Computed values

DFT (r2SCAN) gives inverse spinel SnMg$_2$O$_4$ (Imma, #74) (calculated at 600 K) a frequency below which heat is carried in 100 nm grains (50%) of 105 cm-1 and a frequency below which heat is carried in 100 nm grains (90%) of 319 cm-1.